When Pt_C in cubic diamond (C) is calculated with DFT (r2SCAN), the Bader charge on Pt for defect charge state q = +2 is 0.57 e, the Bader charge on Pt for defect charge state q = +1 is 0.52 e and the Bader charge on Pt for defect charge state q = 0 is 0.48 e.